Calculated properties

[DFT-r2SCAN] C18H16O6 in No. 2: r2SCAN gap without the coupling = 1.47 eV
[DFT-r2SCAN] Mg2TiSnO6 in R3: r2SCAN gap without the coupling = 3.70 eV
[DFT-r2SCAN] C9H19O5P in No. 2: r2SCAN gap without the coupling = 5.47 eV
[DFT-r2SCAN] C6H4CsNO3 in No. 14: r2SCAN gap without the coupling = 2.99 eV
[DFT-r2SCAN] potassium lithium silver iodide KLi2AgI4 in No. 121: r2SCAN gap without the coupling = 3.68 eV
[DFT-r2SCAN] lithium scandium hafnium sulfide LiScHfS4 in No. 74: r2SCAN gap without the coupling = 1.57 eV
[DFT-r2SCAN] Al5As3Se3 in Pmm2: r2SCAN gap without the coupling = 1.67 eV
[DFT-r2SCAN] PtGeF6 in C2/m: r2SCAN gap without the coupling = 2.05 eV
[DFT-r2SCAN] strontium calcium germanide SrCaGe in No. 189: r2SCAN gap without the coupling = 0.06 eV
[DFT-r2SCAN] CaYbH2Cl2 in P4mm: r2SCAN gap without the coupling = 0.55 eV
[DFT-r2SCAN] SbH in No. 12: r2SCAN gap without the coupling = 1.50 eV
[DFT-r2SCAN] rubidium thallium chloride RbTl4Cl5 in No. 71: r2SCAN gap without the coupling = 3.01 eV
[DFT-r2SCAN] cesium lanthanum bismuth selenide Cs3La2BiSe6 in No. 12: r2SCAN gap without the coupling = 2.73 eV
[DFT-r2SCAN] CaBeB2O5 in No. 14: r2SCAN gap without the coupling = 6.51 eV
[DFT-r2SCAN] Ca3Be2(HPO4)2(PO4)2·4H2O in P-1: r2SCAN gap without the coupling = 6.14 eV
[DFT-r2SCAN] CsAuI2Cl in No. 139: r2SCAN gap without the coupling = 0.56 eV
[DFT-r2SCAN] K2Zr(AsO4)2 in No. 147: r2SCAN gap without the coupling = 5.06 eV
[DFT-r2SCAN] Ca8As5Cl in No. 82: r2SCAN gap without the coupling = 1.78 eV
[DFT-r2SCAN] C7H4F2O2 in No. 14: r2SCAN gap without the coupling = 3.32 eV
[DFT-r2SCAN] Mg3PN in No. 127: r2SCAN gap without the coupling = 1.97 eV
[DFT-r2SCAN] hafnium oxide HfO2 in No. 18: r2SCAN gap without the coupling = 4.73 eV [observed: HfO2 (phase not stated): band gap = 5.8 eV (approximate)]
[DFT-r2SCAN] LiPaGeS4 in No. 74: r2SCAN gap without the coupling = 0.98 eV
[DFT-r2SCAN] Cu2MgSiSeS3 in Cm: r2SCAN gap without the coupling = 1.89 eV
[DFT-r2SCAN] cesium sodium oxide CsNaO in No. 129: r2SCAN gap without the coupling = 2.89 eV